Compound; Symmetry; System; Functional; Remark; Result
RhPd12Ag3; P4/mmm; -; r2SCAN+SOC; -; "orbital moments (spins along c, Rh) 0.124 μB; orbital moments (spins along [110], Rh) 0.126 μB"
amorphous Zr55Ta25Si20; -; -; r2SCAN; "a learned potential made the glass; the density missed its lab check"; "mean coordination by solid-angle shells 12.040; mean bond length by solid-angle shells 3.059 Å"
Ba3Si2P4; C2/c; n-type conduction; r2SCAN+SOC; The undoped crystal's own electrons and holes change the coefficient by 10 μV/K or more up to 10¹⁸ per cm³ at 900 K, and the second set's often at heavier doping and lower temperature too. Those values hang on the gap, and on giving electrons and holes the same relaxation time. r2SCAN usually makes a gap too narrow. HSE06 gives these bands a gap of 1.24 eV; highest power factor over relaxation time (with a coefficient of at least 100 microvolt per K, 600 K) 23 ×10¹⁰ W/(m K² s)
CaIr4Ga6; I-42m; -; r2SCAN; -; "field gradient Vzz (Ir) 24.8 ×10²¹ V/m²; field gradient's asymmetry (Ir) 0.11"